Simulation summary

* gaseous Fe(NO)2, name: dinitrosyliron: B2GP-PLYP-D3(BJ)//ωB97X-D3(BJ) (remark: not checked against measurements) vertical ionisation energy (VIE) 8.07 eV, adiabatic electron affinity (AEA) 1.84 eV, anion VDE 1.86 eV
* Ni3Si in Pm-3m, I trapped at a vacancy of Ni, I next to 11 Ni and 1 Si, one Si atom moved from its own site to a site of Ni: PBEsol on rescaled r2SCAN geometries (remark: not checked against measurements; the lowest interstitial has a host atom off its site, which may take a high barrier to reach; the whole cell distorts with the interstitial, so it may depend much on the cell's size; the small cell strains the interstitial, raising its energy) binding energy of interstitial iodine to the vacancy excluding ZPE (positive for attraction) 4.57 eV, vacancy trap binding energy for the iodine interstitial (attraction positive, r2SCAN ZPVE included) 4.57 eV
* aqueous Sc-O scission with H₂O₂ as the etching species (no O-O cleavage, ScF₂(H₂O)-OSc(OH)₂(H₂O) cluster for Sc₂O₃), microsolvated by 3 extra waters, 1 mol/L etchant, metal binds the entering ligand first: r2SCAN-D4/SMD//B3LYP-D4 (remark: this method missed its lab check; includes the metal's uptake of water; the metal may hold too few waters; forms with a further bridge, which can be much lower, were left out) Gibbs free energy of the reactant complex relative to the separated reactants at 25 °C -81.9 kJ mol⁻¹, relative Gibbs energy of TS1 (Sc-O formation, 25 °C, separated reactants taken as zero) -62.0 kJ mol⁻¹, relative free energy ΔG of IM1 at 25 °C (bond still intact, new ligand other than water at the metal centre, separated reactants taken as zero) -87.8 kJ mol⁻¹, Gibbs energy of the 2nd intermediate with respect to the infinitely separated reactants at 25 °C (bond retained, new group other than water coordinated to the metal) -101.7 kJ mol⁻¹, ΔG(separated reactants → Int3, 25 °C) with the bond unbroken and a new metal-bound group other than H₂O -102.7 kJ mol⁻¹, Gibbs free energy of the fourth transition state (Sc-O bond cleavage) relative to the separated reactants at 25 °C -65.3 kJ mol⁻¹
* a-Si₂N₂O (1.7 NH₂ nm⁻², 3.4 OH nm⁻², 3.4 NH nm⁻²), etch step (*NH)2(*O)Si(OH) + HF(g) + NH3(g) → (*NH)(*O)SiF(OH) + *NH2 + NH3(g) (HF breaking the Si-N back bond, with NH3 as the proton's relay), Si site with initial bond lengths Si-O 1.62, 1.66 Å and Si-N 1.70, 1.73 Å, breaking the 1.73 Å bond, 1.18 nm² cell: rev-vdW-DF2//r2SCAN+rVV10 (remark: not checked against measurements; its edge-sharing tetrahedra may be unusually reactive; one patch of a glass that a learned potential made; one site of one small amorphous model; the surface is metastable, as it has a lower form) ΔE_rxn with reactants and products at infinite separation -1.07 eV, energy of reaction from infinitely separated reactants to surface-bound products prior to desorption -1.24 eV, desorption energy E_des of the volatile product 0.17 eV
* interstitial O near the interface of HfO2 on Ge(001), 0.5 Å into the Ge from interface 1, the upper (001) face of Ge against HfO2, bonded to 2 Ge at charge +2, bonded to 1 Ge + 1 Hf at charge -2: HSE06 (remark: one site in one model; one charge is only metastable; includes a wider rearrangement of the stack; the defect moves or rebonds away from this site; not converged with the cell's size; its depth differs with its charge; this method missed its lab check) thermodynamic transition level ε(0/-1) relative to the Ge valence band maximum 1.70 eV, CTL (0/-1) depth below the Ge CBM -1.04 eV, (0/-1) charge transition level above the VBM of amorphous HfO₂ 3.58 eV, (0/-1) charge transition level below the CBM of amorphous HfO₂ 1.97 eV, thermodynamic transition level ε(0/-2) relative to the Ge valence band maximum 0.98 eV, CTL (0/-2) depth below the Ge CBM -0.31 eV
* monoclinic ZrO2 in P21/c, Ca on Zr's site next to Cl on O's site, charge -2, spin 1/2, on the O site with 3 Zr at a mean 2.09 Å, about C1 symmetry, nucleus: Zr with 7 O at 2.07 to 2.29 Å, 3.11 Å from the atom with the most spin: r2SCAN on HSE06 geometries (remark: hardly checked against measurements for such a metal; much of the isotropic part may be the PAW potential's error; the isotropic part is numerically unsure by about 3 MHz; the orbital term is left out, and may be large; the isotropic part lacks core polarization; in a test radical the isotropic part was over 25% off the all-electron value) isotropic hyperfine parameter a for zirconium-91 29.2 MHz
* Ir(C2H4)2Cp adsorbed on Ir(211) precovered with 7.7 O per nm², 1.82 nm² cell: r2SCAN+rVV10//rev-vdW-DF2 (remark: the same calculation in rev-vdW-DF2 missed its lab check on clean surfaces) formation energy (against Ir(C2H4)2Cp(g)) -2.32 eV
* amorphous indium gallium zinc oxide with an atomic ratio of In:Ga:Zn = 1:1:4, O atom (bonded to 1 In, 2 Ga and 1 Zn; 2.58 Å from the defect) at interstitial H (charge +1; as a hydroxyl; nearest metals Zn at 2.4 Å, Ga at 2.4 Å, Zn at 2.6 Å, In at 2.7 Å and Ga at 2.8 Å): LAK on r2SCAN geometries (remark: such values missed their lab check; a learned potential made the glass; includes a lasting rearrangement of the glass) ¹⁷O quadrupolar coupling constant C_Q -2.12 MHz
* reaction Ru(CH3)Cp(CO)2* → Ru(CH2)Cp(CO)2* + H* on Ru(0001) precovered with 1.9 (Cp) per nm², simulation cell of 1.59 nm² in the surface plane: RPBE//rev-vdW-DF2 apparent activation energy relative to the gas-phase reactant 0.73 eV
* amorphous indium gallium zinc oxide with an atomic ratio of In:Ga:Zn = 1:4:1, O atom (bonded to 2 In and 2 Ga; 3.29 Å from the defect) at an O vacancy holding one H (charge +1; as H on metal; the missing O was bonded to 1 In, 1 Ga and 2 Zn; nearest metals Zn at 1.9 Å, Zn at 1.9 Å, In at 2.2 Å, Ga at 2.5 Å and Ga at 3.6 Å): r2SCAN (remark: such values missed their lab check; a learned potential made the glass) ¹⁷O quadrupolar coupling constant C_Q -2.47 MHz, EFG asymmetry parameter η 0.83
* wurtzite OZn in P6₃mc, strontium-for-zinc substitution (Sr_Zn), uncharged defects, concentration 1×10^20 cm^-3: r2SCAN + T-matrix and Boltzmann transport (remark: this method missed its lab check; the longest shear waves are probably too slow) avg. phonon-defect scattering rate (ΔM only, f = 0.5 THz) 0.0015 ns⁻¹, avg. phonon-defect scattering rate (ΔM only, f = 1 THz) 0.023 ns⁻¹
* alpha-quartz O₂Si in P3₂21, hafnium–sulfur complex (Hf_Si–S_O), charge -1, spin 1/2, about C1 symmetry, nucleus: O with 2 Si at 1.59 to 1.64 Å, 3.82 Å from the atom with the most spin: HSE06 (remark: this charge is never the stable one) ¹⁷O HFC principal value A_ii (lowest in magnitude) -14.3 MHz, oxygen-17 hyperfine interaction tensor eigenvalue with the middle absolute value -14.5 MHz, ¹⁷O HFC principal value A_ii (greatest in magnitude) -27.2 MHz, core contribution to the ¹⁷O Fermi contact term 3.01 MHz
* Br-covered Al(100) at a coverage of 6.3 Br atoms/nm², starting from the clean surface, removal of one surface atom as AlBr(g), lateral cell area of 1.27 nm²: RPBE//r2SCAN+rVV10 (remark: not checked against measurements; a rebuilt layer, which a real surface needn't reach; an upper bound) energy of removal at the most favourable site found, using surface ligands where any are needed 1.54 eV
* isolated W adatom on the bare NiAl(110) surface: r2SCAN+rVV10 (remark: this method missed its lab check on barriers) lowest hopping diffusion barrier 1.018 eV
* gas-phase dissociative electron attachment e⁻ + SeCl(OtBu) → Se(OtBu) + Cl⁻: PBE0-D3(BJ)//ωB97X-D3(BJ) (remark: not checked against measurements) thermodynamic threshold (T = 0 K) -0.85 eV
* aqueous-phase Si–N bond cleavage of Si(OSiH₃)₂(NH₂)–NHSiH₃ (silicon oxynitride cluster) by HF₂⁻ in the presence of NH₄⁺, associative reaction path, 1 M etchant as a preformed complex, 3 added explicit waters: ωB97M-V/C-PCM//B3LYP-D4 (remark: this method missed its lab check; probably overstates the barrier, as another protonated group would leave first; ωB97M-V's Si-N barriers are far below those from measured etch rates) effective activation Gibbs energy at 25 °C (maximum rise above the lowest preceding minimum, reactants included) 48.2 kJ mol⁻¹, log10 of the per-bond transition state theory rate in s⁻¹ at 25 °C with 1 M preformed etchant complex 4.3
* wurtzite AlN in P63mc, C on N's site next to Sc on Al's site, charge 0, spin 1/2, about C3v symmetry, nucleus: Al with 3 N at 1.88 to 1.90 Å and 1 C at 1.95 Å, 1.95 Å from the atom with the most spin, mean of 3 alike: HSE06 (remark: the isotropic part lacks core polarization) ²⁷Al Fermi contact coupling A_iso -26.2 MHz, b(²⁷Al) = (A_∥ − A_iso)/2 1.75 MHz
* gaseous Nb(iPr)F4, name: tetrafluoro(isopropyl)niobium: binary-encounter-Bethe (BEB) theory on G0W0 levels//ωB97X-D3(BJ) (remark: not checked against measurements) maximum total electron-impact ionization cross section 16.9 Å², energy of the electron-impact ionisation cross-section maximum 94 eV
* rutile GeO₂, gallium–vacancy complex (Ga_Ge–V_O), spin-1/2 center with charge 0, near-Cs symmetry: HSE06 (remark: this charge is never the stable one) combined contribution of all gallium atoms to the net spin magnetisation 0.08 electrons, combined contribution of all germanium atoms to the net spin magnetisation 0.49 electrons, combined contribution of all oxygen atoms to the net spin magnetisation 0.43 electrons
* Co_Si substitution at the CSL Σ5 (310)[001] symmetric tilt boundary in CaF2-structured NiSi₂, one solute per 0.92 nm² of boundary area: r2SCAN (remark: not checked against measurements; a lower, rearranged form isn't counted; the fracture surfaces are metastable; the cut leaves faces that lie above the crystal's plain ones) ΔW_sep per solute atom (Rice-Wang), solute at the most stable site of either fracture surface, negative for embrittlement 0.30 eV, segregation-induced change in ideal work of fracture per unit area, solute at its most stable site on either fracture surface 0.05 J m⁻², solute segregation energy to the free surface of NiSi₂, substitutional bulk reference, most favourable site on either fracture surface (negative favours segregation) 0.28 eV
* CrSi₂ in P6₂22, cleavage along the (0001) plane, C40 structure, cleaved between layers 2.10 Å apart, both surfaces terminated by Cr and Si: r2SCAN rigid decohesion energy at an opening of 1.4 Å 3.361 J m⁻², rigid decohesion energy at an opening of 1.9 Å 3.528 J m⁻², rigid decohesion energy at an opening of 2.6 Å 3.664 J m⁻², rigid decohesion energy at an opening of 3.6 Å 3.755 J m⁻², unrelaxed cleavage energy at full separation 3.792 J m⁻²
* adsorbed Mo(C₆H₆)₂ on Si-terminated Mo₅Si₃(110): RPBE//rev-vdW-DF2 (remark: the same calculation in rev-vdW-DF2 missed its lab check) chemisorption or physisorption energy (negative if bound) -0.16 eV, formation energy with Mo(s), CH₄(g) and H₂(g) as reference states 15.67 eV
* Si₃H₈* → SiH₃SiH₂* + SiH₃* on NbSi₂(101̄2) with Si termination and a CH₃O precoverage of 7.8 per nm², simulation cell of 1.53 nm² in the surface plane: harmonic transition-state theory on rev-vdW-DF2 (remark: this method missed its lab check on clean surfaces' barriers; the surface itself rearranges; only an estimate, as no saddle converged) log10(reaction probability per collision from the gas) at 300 °C, site blocking by the layer ignored -22.4
* the reaction Ru(CO)4* → Ru(CO)3* + CO* on Ru/Si-terminated CsCl-type RuSi(110) precovered with 4.1 CO per nm², 0.97 nm² cell: RPBE//rev-vdW-DF2 (remark: the barrier may be too high, as the path starts above the reactants' lowest state; the saddle has no imaginary mode on a rigid slab; the clean surface's value is doubtful) E_TS(covered) − E_TS(clean), both relative to the gas phase 0.67 eV
* H₂O₂ on hydroxylated monoclinic HfO₂(001) with 7.6 bridging OH per nm², associative (non-dissociative) adsorption at 0.95 nm⁻²: HSE06-D3//r2SCAN+rVV10 (remark: not checked against measurements) E_slab+ads − E_slab − E_ads,free -1.12 eV
* amorphous In-Ga-Zn oxide (In:Ga:Zn = 1:3:6), O atom (bonded to 1 In and 3 Zn; 2.59 Å from the defect) at an O vacancy holding one H (charge -1; as H on metal; the missing O was bonded to 1 Ga and 3 Zn; nearest metals Zn at 1.7 Å, Ga at 1.8 Å, Zn at 2.1 Å, Zn at 2.1 Å and Ga at 3.4 Å): HSE06 on r2SCAN geometries (remark: such values missed their lab check; a learned potential made the glass; it may ionize in a larger cell; metals trap two of the electrons, and in HSE06 such forms are almost never as stable as charge +1) ¹⁷O quadrupolar coupling constant C_Q 3.11 MHz
* otherwise H-passivated Ge(001)-2×1 surface, reaction Si2H6(g) → SiH3* + SiH3* (dissociative adsorption; SiH3 goes to the Ge atom and SiH3 to the B atom) at the two atoms of one dimer (bare Ge and bare B), 2.56 nm² slab cell: r2SCAN+rVV10 (remark: not checked against measurements; its electronic state is in doubt) energy change on going from the separated reactants to the product -1.75 eV
* excess Mo atom in non-crystalline GeS₂, charge q = 0, average of all cells: PBEsol on r2SCAN geometries (remark: not checked against measurements; a learned potential made the glass; a saddle is unconfirmed; the guest binds to a flaw of the glass in some cells; a lower path may be missing) diffusion barrier for 10 Å of travel starting at the global-minimum site 2.30 eV
* polar orthorhombic HfO₂ (space group 29) with cation-site Gd at 12.5% and compensating O vacancies on 3.12% of the O sublattice, (111)-oriented film at -2% biaxial strain, single Hf₂₈Gd₄O₆₂ special quasirandom structure, lowest unconstrained polarization-switching path found for 32 formula units: r2SCAN+rVV10 (remark: 4f levels left out) volume per cation at the transition state 33.46 Å³, calculated band-gap energy (at the transition state) 4.06 eV
* gas-phase dissociative electron attachment e⁻ + CoFCl(tmeda) → CoF(tmeda)⁻ (as loosely held pieces) + Cl, tmeda: tetramethylethylenediamine: r2SCAN-D4//ωB97X-D3(BJ) (remark: not checked against measurements) thermodynamic threshold (T = 0 K) 4.73 eV
* gas-phase reaction RhCl₃ + CH₃CH₂OH → Rh(CH₃CH₂O)Cl₂ + HCl: ωB97M-V//ωB97X-D3(BJ) (remark: this method missed its lab check on transition metals' reaction enthalpies; a ground state's spin is unsure) ΔH_rxn at 298 K 12.2 kJ mol⁻¹, free enthalpy of reaction Δ_rG at 100 °C and 1 bar 19.3 kJ mol⁻¹, free enthalpy of reaction Δ_rG at 200 °C and 1 bar 21.5 kJ mol⁻¹, free enthalpy of reaction Δ_rG at 300 °C and 1 bar 23.7 kJ mol⁻¹, free enthalpy of reaction Δ_rG at 400 °C and 1 bar 25.8 kJ mol⁻¹
* the reaction CH3OH* → CH2OH* + H* on Mo(321) precovered with 3.0 (CH3)3CN per nm², 1.67 nm² cell: optB88-vdW//rev-vdW-DF2 (remark: the same calculation in rev-vdW-DF2 missed its lab check on clean surfaces' barriers; the layer has a lower arrangement that the search missed; the layer rearranges into a higher form than its reference, and a lower one may exist; the search may have missed a lower arrangement of the layer) forward barrier E_a,fwd, referenced to the adsorbed reactant 0.95 eV, reverse activation energy relative to the separately adsorbed products 1.65 eV